Relaxed structures from a DFT study of the reaction Si-H* + Ta(OEt)5 → Si-Ta(OEt)4* + EtOH (ligand exchange on a hydrogen-ended surface) on Si(100)-(2×1), with one H on each dimer atom

They can include metastable forms, forms that only their symmetry keeps from distorting, and reference structures, such as a clean host or a free molecule. Many lattices were held, and may come from another functional. Learned potentials proposed many of the starting structures, and made any amorphous part.

A slab (10 C, 49 H, 5 O, 56 Si and 1 Ta atoms), relaxed in r2SCAN+rVV10 with the first 32 atoms held:
121
Lattice="10.8715 0 0 0 10.8715 0 0 0 32.5" pbc="T T F"
H 0.806 0.806 6.006
H 6.239 0.804 6
H 1.912 1.912 6.006
H 7.35 1.914 6
H 3.524 3.524 6.006
H 8.957 3.522 6
H 4.63 4.63 6.006
H 10.068 4.632 6
H 0.804 6.239 6
H 6.242 6.242 6.006
H 7.348 7.348 6.006
H 1.914 7.35 6
H 3.522 8.957 6
H 8.959 8.959 6.006
H 4.632 10.068 6
H 10.066 10.066 6.006
Si 0 0 6.928
Si 5.436 0 6.928
Si 2.718 2.718 6.928
Si 8.154 2.718 6.928
Si 0 5.436 6.928
Si 5.436 5.436 6.928
Si 2.718 8.154 6.928
Si 8.154 8.154 6.928
Si 4.077 1.359 8.287
Si 9.513 1.359 8.287
Si 1.359 4.077 8.287
Si 6.795 4.077 8.287
Si 4.077 6.795 8.287
Si 9.513 6.795 8.287
Si 1.359 9.513 8.287
Si 6.795 9.513 8.287
Si 8.132 0.024 9.642
Si 5.462 2.693 9.64
Si 10.848 2.738 9.642
Si 8.178 5.409 9.642
Si 2.694 5.462 9.639
Si 0.021 8.135 9.643
Si 5.413 8.176 9.641
Si 2.74 10.849 9.643
Si 1.355 1.356 10.916
Si 4.078 4.078 10.904
Si 6.794 6.792 10.91
Si 9.514 9.519 10.92
Si 6.799 1.358 11.082
Si 9.51 4.069 11.081
Si 1.359 6.799 11.077
Si 4.08 9.515 11.079
Si 10.87 0.005 12.245
Si 2.717 2.724 12.213
Si 5.437 5.429 12.223
Si 8.148 8.156 12.221
Si 5.439 0.002 12.48
Si 8.156 2.709 12.493
Si 0 5.433 12.465
Si 2.719 8.161 12.476
Si 3.997 1.442 13.701
Si 1.429 4 13.703
Si 6.714 4.146 13.722
Si 4.149 6.716 13.704
Si 9.44 6.868 13.695
Si 6.871 9.435 13.723
Si 1.294 9.595 13.729
Si 9.593 1.286 13.753
Si 2.21 0.537 14.926
Si 4.908 3.232 14.926
Si 3.212 4.935 14.92
Si 7.649 5.946 14.912
Si 5.94 7.634 14.92
Si 10.381 8.636 14.924
Si 8.685 10.329 14.933
Si 0.515 2.229 14.954
H 2.622 0.217 16.314
H 0.187 2.625 16.35
H 5.248 2.859 16.328
H 2.838 5.31 16.318
H 8.028 5.595 16.311
H 5.56 7.97 16.323
H 10.742 8.222 16.306
H 8.294 10.645 16.345
H 5.628 0.061 16.46
H 7.5 2.043 16.738
H 8.709 3.343 16.652
C 8.19 2.656 17.336
H 4.366 10.025 17.312
H 8.47 7.797 17.426
H 1.679 9.507 17.371
C 5.201 10.718 17.447
H 4.811 0.781 17.858
O 9.155 1.822 17.929
H 6.729 4.138 17.915
H 6.62 9.183 17.921
O 0.094 10.708 17.87
H 10.67 6.935 18.232
C 1.126 9.821 18.267
C 7.415 3.428 18.386
C 6.246 10.116 18.361
H 9.388 5.745 18.493
C 8.694 7.778 18.504
O 7.303 0.146 18.569
Ta 9.24 0.086 18.732
H 0.688 8.92 18.715
H 2.465 0.545 18.824
C 9.753 6.732 18.791
O 9.105 9.055 18.921
H 6.835 2.737 19.003
H 8.098 3.988 19.031
H 7.761 7.513 19.022
H 5.799 9.858 19.333
C 2.058 10.497 19.253
H 2.889 9.835 19.513
H 10.779 2.888 19.754
H 9.991 6.711 19.857
H 1.519 10.751 20.17
O 9.642 0.55 20.509
C 10.829 2.649 20.82
H 0.901 2.138 21.019
H 8.707 2.309 21.043
C 9.654 1.786 21.224
H 10.816 3.584 21.387
H 9.702 1.532 22.288

A slab (10 C, 49 H, 5 O, 56 Si and 1 Ta atoms), relaxed in r2SCAN+rVV10 with the first 32 atoms held:
121
Lattice="10.8715 0 0 0 10.8715 0 0 0 32.5" pbc="T T F"
H 0.806 0.806 6.006
H 6.239 0.804 6
H 1.912 1.912 6.006
H 7.35 1.914 6
H 3.524 3.524 6.006
H 8.957 3.522 6
H 4.63 4.63 6.006
H 10.068 4.632 6
H 0.804 6.239 6
H 6.242 6.242 6.006
H 7.348 7.348 6.006
H 1.914 7.35 6
H 3.522 8.957 6
H 8.959 8.959 6.006
H 4.632 10.068 6
H 10.066 10.066 6.006
Si 0 0 6.928
Si 5.436 0 6.928
Si 2.718 2.718 6.928
Si 8.154 2.718 6.928
Si 0 5.436 6.928
Si 5.436 5.436 6.928
Si 2.718 8.154 6.928
Si 8.154 8.154 6.928
Si 4.077 1.359 8.287
Si 9.513 1.359 8.287
Si 1.359 4.077 8.287
Si 6.795 4.077 8.287
Si 4.077 6.795 8.287
Si 9.513 6.795 8.287
Si 1.359 9.513 8.287
Si 6.795 9.513 8.287
Si 8.132 0.022 9.639
Si 5.464 2.689 9.641
Si 10.847 2.741 9.637
Si 2.69 5.463 9.632
Si 0.019 8.136 9.643
Si 5.416 8.176 9.641
Si 2.746 10.848 9.648
Si 8.176 5.413 9.65
Si 1.348 1.356 10.909
Si 4.07 4.077 10.892
Si 6.8 6.807 10.924
Si 9.512 9.521 10.92
Si 6.801 1.35 11.083
Si 9.509 4.062 11.085
Si 1.36 6.797 11.07
Si 4.096 9.513 11.087
Si 10.856 0.016 12.24
Si 2.711 2.722 12.201
Si 5.422 5.435 12.205
Si 8.152 8.178 12.247
Si 8.169 2.682 12.495
Si 0.001 5.433 12.461
Si 2.719 8.159 12.466
Si 5.469 10.857 12.503
Si 3.995 1.431 13.677
Si 1.428 3.997 13.697
Si 6.698 4.127 13.672
Si 4.147 6.72 13.704
Si 9.453 6.877 13.696
Si 1.282 9.592 13.697
Si 9.566 1.23 13.787
Si 6.943 9.475 13.799
Si 7.639 5.918 14.847
Si 2.206 0.521 14.897
Si 0.506 2.217 14.928
Si 4.898 3.222 14.896
Si 3.211 4.931 14.913
Si 5.955 7.636 14.903
Si 10.372 8.672 14.915
Si 8.676 10.387 15.19
H 7.632 2.758 16.189
H 8 5.503 16.225
H 0.001 8.21 16.245
H 2.618 0.171 16.286
H 0.205 2.605 16.337
H 5.235 2.813 16.29
H 2.843 5.294 16.317
H 5.599 7.938 16.331
H 8.708 7.427 16.799
H 6.38 10.351 16.883
H 8.965 3.634 16.953
C 8.125 2.956 17.152
H 4.103 9.556 17.43
O 8.642 1.757 17.651
H 6.723 4.496 17.717
O 6.575 10.636 17.791
C 8.601 7.559 17.881
H 1.769 10.118 17.986
Ta 8.866 10.796 18.02
O 10.751 10.863 18.034
C 7.149 3.579 18.132
H 7.569 7.276 18.136
O 8.808 8.907 18.182
H 6.328 2.888 18.338
H 10.603 6.854 18.283
H 9.348 5.615 18.417
H 0.507 8.934 18.369
C 4.339 9.926 18.432
H 3.994 0.089 18.508
C 0.846 9.96 18.55
C 9.58 6.665 18.616
H 6.164 8.786 18.652
C 5.811 9.82 18.719
H 7.651 3.824 19.072
H 3.783 9.319 19.15
H 9.522 6.838 19.694
H 6.073 10.205 19.704
O 8.382 0.12 19.87
C 1.051 10.199 20.031
H 9.598 2.512 20.125
H 1.428 0.337 20.215
H 7.196 1.774 20.18
H 1.767 9.479 20.436
H 0.105 10.079 20.566
C 7.981 1.201 20.688
C 9.153 2.099 21.034
H 7.543 0.779 21.603
H 9.922 1.535 21.567
H 8.825 2.925 21.672

A slab (10 C, 49 H, 5 O, 56 Si and 1 Ta atoms), relaxed in r2SCAN+rVV10 with the first 32 atoms held:
121
Lattice="10.8715 0 0 0 10.8715 0 0 0 32.5" pbc="T T F"
H 0.806 0.806 6.005
H 6.239 0.804 6
H 1.912 1.912 6.005
H 7.35 1.914 6
H 3.524 3.524 6.005
H 8.957 3.522 6
H 4.63 4.63 6.005
H 10.068 4.632 6
H 0.804 6.239 6
H 6.242 6.242 6.005
H 7.348 7.348 6.005
H 1.914 7.35 6
H 3.522 8.957 6
H 8.959 8.959 6.005
H 4.632 10.068 6
H 10.066 10.066 6.005
Si 0 0 6.928
Si 5.436 0 6.928
Si 2.718 2.718 6.928
Si 8.154 2.718 6.928
Si 0 5.436 6.928
Si 5.436 5.436 6.928
Si 2.718 8.154 6.928
Si 8.154 8.154 6.928
Si 4.077 1.359 8.287
Si 9.513 1.359 8.287
Si 1.359 4.077 8.287
Si 6.795 4.077 8.287
Si 4.077 6.795 8.287
Si 9.513 6.795 8.287
Si 1.359 9.513 8.287
Si 6.795 9.513 8.287
Si 8.131 0.024 9.64
Si 5.461 2.694 9.642
Si 10.847 2.741 9.641
Si 8.177 5.411 9.641
Si 2.695 5.459 9.64
Si 0.023 8.132 9.643
Si 5.413 8.176 9.641
Si 2.741 10.849 9.641
Si 1.357 1.359 10.912
Si 4.077 4.077 10.911
Si 6.794 6.792 10.911
Si 9.512 9.516 10.913
Si 6.798 1.357 11.082
Si 9.51 4.074 11.081
Si 1.362 6.795 11.079
Si 4.077 9.513 11.08
Si 10.868 0.006 12.23
Si 2.718 2.719 12.222
Si 5.435 5.433 12.227
Si 8.152 8.153 12.22
Si 8.155 2.713 12.487
Si 0.001 5.434 12.473
Si 2.721 8.154 12.479
Si 5.439 10.869 12.48
Si 9.591 1.284 13.735
Si 4.002 1.437 13.711
Si 1.432 3.999 13.712
Si 6.715 4.148 13.72
Si 4.158 6.721 13.719
Si 9.44 6.873 13.704
Si 6.87 9.427 13.718
Si 1.281 9.589 13.713
Si 2.215 0.507 14.923
Si 0.517 2.212 14.946
Si 4.91 3.235 14.93
Si 3.214 4.937 14.928
Si 7.656 5.939 14.917
Si 5.951 7.638 14.945
Si 10.369 8.654 14.931
Si 8.662 10.35 14.928
H 2.607 0.124 16.309
H 0.169 2.591 16.347
H 5.247 2.872 16.335
H 2.841 5.305 16.326
H 8.062 5.552 16.297
H 5.585 7.998 16.344
H 10.762 8.267 16.317
H 8.262 10.717 16.315
H 7.283 2.066 16.82
H 8.732 3.085 16.763
H 5.659 10.524 16.795
H 0.17 0.153 17.34
C 8.053 2.547 17.44
H 4.704 0.894 17.623
H 3.657 9.488 17.842
C 5.316 10.867 17.785
H 6.838 4.278 17.887
H 8.253 7.101 17.894
O 8.806 1.558 18.114
H 9.688 8.044 18.349
H 1.027 9.782 18.273
C 7.41 3.51 18.418
C 0.425 10.697 18.36
H 2.136 1.127 18.536
O 7.872 9.007 18.504
C 4.506 9.782 18.467
O 6.428 0.345 18.568
C 8.645 7.827 18.618
H 5.134 8.905 18.642
H 8.174 4.01 19.021
Ta 8.236 10.826 19.046
C 1.204 0.915 19.069
H 0.609 1.83 19.108
H 6.73 2.974 19.085
O 10.11 10.396 19.053
H 4.125 10.138 19.427
C 8.576 7.262 20.021
H 1.452 0.608 20.089
H 9.146 6.331 20.089
H 7.54 7.056 20.303
H 8.995 7.973 20.739
O 8.106 0.194 20.912
H 9.863 2.22 21.01
H 9.972 10.687 21.697
C 9.088 0.428 21.916
C 9.455 1.895 21.971
H 8.576 2.503 22.198
H 10.209 2.069 22.744
H 8.661 0.093 22.867

A slab (10 C, 49 H, 5 O, 56 Si and 1 Ta atoms), relaxed in r2SCAN+rVV10 with the first 32 atoms held:
121
Lattice="10.8715 0 0 0 10.8715 0 0 0 32.5" pbc="T T F"
H 0.806 0.806 6.005
H 6.239 0.804 6
H 1.912 1.912 6.005
H 7.35 1.914 6
H 3.524 3.524 6.005
H 8.957 3.522 6
H 4.63 4.63 6.005
H 10.068 4.632 6
H 0.804 6.239 6
H 6.242 6.242 6.005
H 7.348 7.348 6.005
H 1.914 7.35 6
H 3.522 8.957 6
H 8.959 8.959 6.005
H 4.632 10.068 6
H 10.066 10.066 6.005
Si 0 0 6.928
Si 5.436 0 6.928
Si 2.718 2.718 6.928
Si 8.154 2.718 6.928
Si 0 5.436 6.928
Si 5.436 5.436 6.928
Si 2.718 8.154 6.928
Si 8.154 8.154 6.928
Si 4.077 1.359 8.287
Si 9.513 1.359 8.287
Si 1.359 4.077 8.287
Si 6.795 4.077 8.287
Si 4.077 6.795 8.287
Si 9.513 6.795 8.287
Si 1.359 9.513 8.287
Si 6.795 9.513 8.287
Si 8.131 0.023 9.639
Si 5.462 2.691 9.64
Si 10.849 2.74 9.642
Si 8.177 5.412 9.642
Si 2.694 5.46 9.638
Si 0.021 8.133 9.642
Si 5.412 8.177 9.642
Si 2.741 10.849 9.643
Si 1.357 1.357 10.917
Si 4.077 4.074 10.902
Si 6.795 6.795 10.912
Si 9.51 9.517 10.915
Si 6.798 1.354 11.081
Si 9.512 4.073 11.081
Si 1.359 6.797 11.075
Si 4.079 9.514 11.082
Si 10.866 0.002 12.235
Si 2.724 2.719 12.22
Si 5.435 5.429 12.216
Si 8.15 8.158 12.227
Si 8.155 2.71 12.484
Si 0.001 5.437 12.471
Si 2.717 8.155 12.477
Si 5.441 10.869 12.485
Si 9.59 1.284 13.739
Si 4.006 1.44 13.715
Si 1.439 4.005 13.703
Si 6.715 4.146 13.709
Si 4.152 6.711 13.702
Si 9.44 6.874 13.707
Si 6.868 9.43 13.734
Si 1.281 9.589 13.719
Si 2.214 0.514 14.921
Si 0.519 2.226 14.933
Si 4.924 3.234 14.936
Si 3.222 4.933 14.927
Si 7.652 5.932 14.911
Si 5.939 7.622 14.928
Si 10.373 8.647 14.944
Si 8.67 10.35 14.945
H 2.599 0.135 16.308
H 0.172 2.628 16.326
H 5.296 2.873 16.334
H 2.846 5.313 16.321
H 8.048 5.547 16.293
H 5.537 7.96 16.323
H 10.749 8.247 16.33
H 8.28 10.727 16.343
H 7.652 2.481 16.821
H 5.684 10.16 16.774
H 0.034 0.386 17.086
H 4.74 0.74 17.132
H 8.301 7.998 17.118
H 9.035 3.47 17.33
C 5.341 10.814 17.59
C 8.201 2.856 17.699
H 0.93 9.925 17.832
H 6.88 4.537 18.012
H 7.072 7.191 18.097
H 3.628 9.596 18.071
C 0.273 10.779 18.051
O 6.457 0.545 18.204
C 7.971 7.821 18.156
O 8.736 1.765 18.412
H 1.906 1.247 18.481
H 9.304 6.156 18.462
C 7.277 3.684 18.571
C 4.501 10.025 18.575
O 9.963 10.287 18.625
O 7.62 9.043 18.746
Ta 8.155 0.001 18.948
H 6.437 3.073 18.91
C 9.065 7.115 18.932
C 0.981 0.899 18.952
H 9.964 7.733 18.962
H 5.087 9.215 19.013
H 0.337 1.76 19.144
H 7.815 4.069 19.442
H 4.144 10.676 19.379
H 1.237 0.428 19.905
H 8.737 6.927 19.958
O 8.015 0.219 20.809
H 5.807 1.753 20.864
H 8.244 2.215 21.264
C 7.757 1.32 21.671
C 6.269 1.538 21.831
H 5.794 0.647 22.249
H 6.08 2.381 22.501
H 8.224 1.088 22.634

A slab (10 C, 49 H, 5 O, 56 Si and 1 Ta atoms), relaxed in r2SCAN+rVV10 with the first 32 atoms held:
121
Lattice="10.8715 0 0 0 10.8715 0 0 0 32.5" pbc="T T F"
H 0.806 0.806 6.005
H 6.239 0.804 6
H 1.912 1.912 6.005
H 7.35 1.914 6
H 3.524 3.524 6.005
H 8.957 3.522 6
H 4.63 4.63 6.005
H 10.068 4.632 6
H 0.804 6.239 6
H 6.242 6.242 6.005
H 7.348 7.348 6.005
H 1.914 7.35 6
H 3.522 8.957 6
H 8.959 8.959 6.005
H 4.632 10.068 6
H 10.066 10.066 6.005
Si 0 0 6.928
Si 5.436 0 6.928
Si 2.718 2.718 6.928
Si 8.154 2.718 6.928
Si 0 5.436 6.928
Si 5.436 5.436 6.928
Si 2.718 8.154 6.928
Si 8.154 8.154 6.928
Si 4.077 1.359 8.287
Si 9.513 1.359 8.287
Si 1.359 4.077 8.287
Si 6.795 4.077 8.287
Si 4.077 6.795 8.287
Si 9.513 6.795 8.287
Si 1.359 9.513 8.287
Si 6.795 9.513 8.287
Si 8.129 0.023 9.64
Si 5.46 2.693 9.642
Si 10.847 2.743 9.639
Si 8.176 5.414 9.643
Si 2.696 5.458 9.64
Si 0.022 8.131 9.642
Si 5.416 8.175 9.642
Si 2.744 10.847 9.641
Si 1.36 1.362 10.905
Si 4.078 4.077 10.912
Si 6.796 6.795 10.919
Si 9.507 9.512 10.911
Si 6.794 1.355 11.082
Si 9.51 4.076 11.081
Si 1.361 6.794 11.077
Si 4.083 9.513 11.08
Si 10.868 0.005 12.212
Si 2.718 2.718 12.222
Si 5.437 5.433 12.229
Si 8.152 8.157 12.236
Si 8.151 2.713 12.481
Si 0 5.435 12.476
Si 2.726 8.151 12.473
Si 5.442 10.866 12.489
Si 9.591 1.279 13.713
Si 3.999 1.434 13.713
Si 1.433 3.999 13.712
Si 6.714 4.144 13.722
Si 4.158 6.718 13.72
Si 9.441 6.871 13.717
Si 6.876 9.433 13.743
Si 1.282 9.591 13.69
Si 2.2 0.507 14.911
Si 0.504 2.212 14.93
Si 4.913 3.226 14.934
Si 3.217 4.932 14.93
Si 7.653 5.932 14.93
Si 10.384 8.662 14.923
Si 8.677 10.367 14.946
Si 5.949 7.633 14.951
H 2.561 0.112 16.299
H 0.133 2.586 16.327
H 5.26 2.85 16.333
H 2.84 5.307 16.326
H 8.04 5.547 16.319
H 10.816 8.28 16.299
H 8.318 10.766 16.337
H 5.58 7.979 16.354
H 5.577 10.431 16.845
H 7.382 2.27 16.983
H 8.334 7.883 17.169
H 4.412 0.756 17.44
H 8.737 3.317 17.443
H 3.542 9.298 17.744
H 0.121 10.602 17.693
C 7.903 2.722 17.839
C 5.082 10.816 17.752
H 6.583 4.419 18.01
C 8.462 8.212 18.213
H 9.504 8.538 18.322
O 7.582 9.292 18.428
C 4.299 9.703 18.424
H 1.641 0.077 18.539
C 0.553 0.162 18.603
O 6.05 0.476 18.617
H 0.277 1.218 18.638
O 8.46 1.698 18.642
C 6.953 3.597 18.63
H 4.975 8.896 18.713
H 8.814 6.216 18.946
H 6.097 3.011 18.974
H 7.125 6.744 19.046
C 8.163 7.069 19.157
H 3.795 10.076 19.32
Ta 7.767 0.081 19.398
H 7.464 4.026 19.496
H 0.295 9.243 19.791
C 0.036 10.311 19.831
O 9.517 10.446 19.95
H 8.32 7.381 20.193
H 0.499 10.721 20.739
H 5.09 0.7 20.93
O 7.067 0.184 21.157
C 5.832 0.579 21.73
H 6.319 2.673 21.844
H 5.496 10.64 22.388
C 5.998 1.866 22.507
H 5.049 2.155 22.967
H 6.745 1.748 23.295

A slab (10 C, 49 H, 5 O, 56 Si and 1 Ta atoms), relaxed in r2SCAN+rVV10 with the first 32 atoms held:
121
Lattice="10.8715 0 0 0 10.8715 0 0 0 32.5" pbc="T T F"
H 0.806 0.806 6.006
H 6.239 0.804 6
H 1.912 1.912 6.006
H 7.35 1.914 6
H 3.524 3.524 6.006
H 8.957 3.522 6
H 4.63 4.63 6.006
H 10.068 4.632 6
H 0.804 6.239 6
H 6.242 6.242 6.006
H 7.348 7.348 6.006
H 1.914 7.35 6
H 3.522 8.957 6
H 8.959 8.959 6.006
H 4.632 10.068 6
H 10.066 10.066 6.006
Si 0 0 6.928
Si 5.436 0 6.928
Si 2.718 2.718 6.928
Si 8.154 2.718 6.928
Si 0 5.436 6.928
Si 5.436 5.436 6.928
Si 2.718 8.154 6.928
Si 8.154 8.154 6.928
Si 4.077 1.359 8.287
Si 9.513 1.359 8.287
Si 1.359 4.077 8.287
Si 6.795 4.077 8.287
Si 4.077 6.795 8.287
Si 9.513 6.795 8.287
Si 1.359 9.513 8.287
Si 6.795 9.513 8.287
Si 8.131 0.024 9.641
Si 5.461 2.694 9.643
Si 10.847 2.742 9.641
Si 8.177 5.411 9.641
Si 2.696 5.459 9.641
Si 0.023 8.131 9.643
Si 5.414 8.176 9.642
Si 2.741 10.849 9.641
Si 1.358 1.36 10.911
Si 4.078 4.077 10.912
Si 6.795 6.792 10.913
Si 9.512 9.516 10.914
Si 6.798 1.358 11.083
Si 9.51 4.074 11.082
Si 1.361 6.794 11.08
Si 4.079 9.514 11.079
Si 10.869 0.007 12.228
Si 2.717 2.719 12.222
Si 5.437 5.433 12.229
Si 8.154 8.153 12.223
Si 8.155 2.714 12.489
Si 0 5.433 12.476
Si 2.722 8.155 12.476
Si 5.44 10.87 12.48
Si 9.593 1.283 13.734
Si 4.002 1.436 13.711
Si 1.431 3.997 13.715
Si 6.716 4.148 13.726
Si 4.157 6.721 13.717
Si 9.441 6.872 13.71
Si 6.872 9.43 13.719
Si 1.283 9.591 13.708
Si 2.215 0.505 14.924
Si 0.516 2.211 14.95
Si 4.907 3.234 14.931
Si 3.213 4.938 14.928
Si 7.653 5.943 14.923
Si 5.948 7.64 14.941
Si 10.374 8.658 14.931
Si 8.664 10.353 14.931
H 2.611 0.115 16.308
H 0.164 2.588 16.349
H 5.239 2.867 16.337
H 2.84 5.308 16.326
H 8.048 5.567 16.311
H 5.578 7.998 16.341
H 10.777 8.278 16.315
H 8.27 10.722 16.318
H 7.294 2.07 16.806
H 8.708 3.139 16.771
H 5.737 10.461 16.837
H 0.215 0.118 17.428
C 8.038 2.577 17.438
H 4.761 0.851 17.609
H 8.601 7.352 17.67
C 5.379 10.836 17.81
H 6.782 4.284 17.87
H 3.719 9.46 17.897
O 8.817 1.615 18.118
C 7.35 3.518 18.407
H 2.209 1.171 18.493
H 9.869 8.235 18.545
H 1.067 9.825 18.462
C 4.567 9.768 18.516
C 0.48 10.755 18.472
O 6.481 0.351 18.591
C 8.814 7.934 18.577
O 7.989 9.085 18.558
H 5.192 8.893 18.713
H 0.704 1.942 19.042
H 6.658 2.963 19.046
H 8.088 4.019 19.039
Ta 8.297 0.035 19.116
C 1.288 1.019 19.065
O 10.174 10.544 19.211
H 4.181 10.148 19.466
H 9.171 6.209 19.819
C 8.544 7.105 19.814
H 7.496 6.794 19.853
H 1.555 0.798 20.102
H 8.767 7.686 20.714
O 8.002 0.314 20.96
H 6.025 0.832 21.209
H 6.194 9.208 21.209
C 6.825 0.32 21.76
C 6.411 9.781 22.115
H 7.05 0.902 22.66
H 7.208 9.272 22.663
H 5.513 9.794 22.739

A slab (8 C, 43 H, 4 O, 56 Si and 1 Ta atoms), relaxed in r2SCAN+rVV10 with the first 32 atoms held:
112
Lattice="10.8715 0 0 0 10.8715 0 0 0 32.5" pbc="T T F"
H 0.806 0.806 6.005
H 6.239 0.804 6
H 1.912 1.912 6.005
H 7.35 1.914 6
H 3.524 3.524 6.005
H 8.957 3.522 6
H 4.63 4.63 6.005
H 10.068 4.632 6
H 0.804 6.239 6
H 6.242 6.242 6.005
H 7.348 7.348 6.005
H 1.914 7.35 6
H 3.522 8.957 6
H 8.959 8.959 6.005
H 4.632 10.068 6
H 10.066 10.066 6.005
Si 0 0 6.928
Si 5.436 0 6.928
Si 2.718 2.718 6.928
Si 8.154 2.718 6.928
Si 0 5.436 6.928
Si 5.436 5.436 6.928
Si 2.718 8.154 6.928
Si 8.154 8.154 6.928
Si 4.077 1.359 8.287
Si 9.513 1.359 8.287
Si 1.359 4.077 8.287
Si 6.795 4.077 8.287
Si 4.077 6.795 8.287
Si 9.513 6.795 8.287
Si 1.359 9.513 8.287
Si 6.795 9.513 8.287
Si 8.128 0.025 9.641
Si 5.46 2.693 9.641
Si 10.85 2.738 9.64
Si 8.177 5.41 9.643
Si 2.695 5.46 9.639
Si 0.021 8.133 9.64
Si 5.413 8.177 9.639
Si 2.744 10.847 9.643
Si 1.359 1.357 10.913
Si 4.079 4.078 10.91
Si 6.795 6.797 10.911
Si 9.508 9.514 10.912
Si 6.792 1.357 11.085
Si 9.509 4.064 11.08
Si 1.36 6.798 11.074
Si 4.086 9.516 11.082
Si 10.865 0 12.226
Si 2.719 2.72 12.222
Si 5.438 5.437 12.224
Si 8.145 8.162 12.226
Si 8.152 2.705 12.491
Si 10.869 5.432 12.461
Si 2.723 8.157 12.47
Si 5.444 10.869 12.495
Si 9.578 1.257 13.733
Si 4 1.441 13.72
Si 1.429 4.004 13.703
Si 6.719 4.154 13.718
Si 4.155 6.723 13.711
Si 9.438 6.867 13.69
Si 6.893 9.446 13.744
Si 1.282 9.586 13.704
Si 2.185 0.525 14.907
Si 0.487 2.226 14.922
Si 4.916 3.244 14.928
Si 3.213 4.939 14.921
Si 7.654 5.95 14.919
Si 5.948 7.643 14.928
Si 10.37 8.641 14.909
Si 8.676 10.347 15.013
H 4.948 10.427 16.242
H 2.541 0.156 16.305
H 0.117 2.609 16.317
H 5.283 2.905 16.332
H 2.837 5.308 16.319
H 8.043 5.599 16.319
H 5.58 7.981 16.335
H 10.771 8.201 16.279
H 7.639 3.305 17.032
C 5.131 0.04 17.213
H 4.563 0.978 17.213
O 6.498 0.346 17.295
H 1.199 9.9 17.611
Ta 8.338 10.86 17.577
O 8.657 1.817 18.012
O 10.148 10.461 17.958
C 7.846 2.979 18.06
H 1.175 1.458 18.216
H 3.624 9.76 18.214
C 4.681 10.013 18.346
H 9.515 4.308 18.352
H 5.265 9.093 18.366
C 0.578 10.271 18.437
H 6.88 2.734 18.522
O 7.804 9.285 18.534
H 9.081 7.677 18.644
C 8.558 4.071 18.826
H 7.947 4.977 18.841
C 1.139 0.692 18.994
H 0.564 9.487 19.207
C 8.507 8.334 19.313
H 4.803 10.517 19.309
H 2.15 0.533 19.377
H 6.799 7.034 19.489
H 0.509 1.062 19.807
H 8.748 3.762 19.857
H 9.226 8.847 19.965
C 7.524 7.533 20.138
H 8.044 6.771 20.726
H 6.976 8.188 20.821

A slab (8 C, 43 H, 4 O, 56 Si and 1 Ta atoms), relaxed in r2SCAN+rVV10 with the first 32 atoms held:
112
Lattice="10.8715 0 0 0 10.8715 0 0 0 32.5" pbc="T T F"
H 0.806 0.806 6.005
H 6.239 0.804 6
H 1.912 1.912 6.005
H 7.35 1.914 6
H 3.524 3.524 6.005
H 8.957 3.522 6
H 4.63 4.63 6.005
H 10.068 4.632 6
H 0.804 6.239 6
H 6.242 6.242 6.005
H 7.348 7.348 6.005
H 1.914 7.35 6
H 3.522 8.957 6
H 8.959 8.959 6.005
H 4.632 10.068 6
H 10.066 10.066 6.005
Si 0 0 6.928
Si 5.436 0 6.928
Si 2.718 2.718 6.928
Si 8.154 2.718 6.928
Si 0 5.436 6.928
Si 5.436 5.436 6.928
Si 2.718 8.154 6.928
Si 8.154 8.154 6.928
Si 4.077 1.359 8.287
Si 9.513 1.359 8.287
Si 1.359 4.077 8.287
Si 6.795 4.077 8.287
Si 4.077 6.795 8.287
Si 9.513 6.795 8.287
Si 1.359 9.513 8.287
Si 6.795 9.513 8.287
Si 8.128 0.024 9.641
Si 5.46 2.693 9.642
Si 10.849 2.739 9.64
Si 8.177 5.412 9.643
Si 2.695 5.46 9.639
Si 0.021 8.133 9.641
Si 5.413 8.177 9.64
Si 2.744 10.847 9.643
Si 1.359 1.357 10.912
Si 4.078 4.077 10.91
Si 6.795 6.799 10.913
Si 9.508 9.513 10.913
Si 6.792 1.356 11.084
Si 9.511 4.068 11.08
Si 1.361 6.798 11.075
Si 4.086 9.515 11.083
Si 10.866 0.001 12.223
Si 2.717 2.72 12.222
Si 5.438 5.436 12.222
Si 8.145 8.164 12.231
Si 8.155 2.705 12.486
Si -0.001 5.435 12.465
Si 2.724 8.157 12.474
Si 5.445 10.866 12.495
Si 9.582 1.26 13.728
Si 3.999 1.438 13.716
Si 1.43 4.005 13.707
Si 6.72 4.15 13.712
Si 4.158 6.721 13.713
Si 9.439 6.87 13.696
Si 1.28 9.587 13.705
Si 6.894 9.449 13.752
Si 2.186 0.524 14.908
Si 0.488 2.225 14.923
Si 4.919 3.238 14.922
Si 3.218 4.936 14.923
Si 7.657 5.94 14.918
Si 5.954 7.638 14.933
Si 10.363 8.654 14.912
Si 8.671 10.367 15.019
H 2.544 0.151 16.305
H 0.114 2.604 16.319
H 5.286 2.886 16.324
H 2.846 5.307 16.322
H 8.048 5.563 16.311
H 5.581 7.97 16.34
H 10.77 8.216 16.282
H 4.922 10.391 16.305
O 6.486 0.296 17.346
H 4.545 0.918 17.316
C 5.121 10.855 17.283
H 1.204 9.884 17.638
Ta 8.34 10.87 17.594
H 6.738 2.739 17.906
O 10.168 10.526 17.936
H 8.147 3.809 18.034
O 8.572 1.824 18.099
H 1.266 1.454 18.194
H 3.647 9.666 18.295
C 7.696 2.887 18.422
H 7.359 6.654 18.418
H 5.298 9.013 18.389
C 4.704 9.927 18.405
C 0.583 10.297 18.443
H 9.497 7.976 18.453
O 7.871 9.249 18.507
C 1.184 0.706 18.986
C 8.653 8.23 19.109
H 0.521 9.532 19.23
H 2.181 0.514 19.391
C 7.789 7.011 19.357
H 4.846 10.41 19.376
H 0.555 1.116 19.78
H 8.387 6.204 19.792
C 7.485 2.986 19.917
H 6.972 7.249 20.043
H 9.068 8.605 20.054
H 6.834 3.833 20.152
H 7.014 2.076 20.3
H 8.437 3.127 20.434
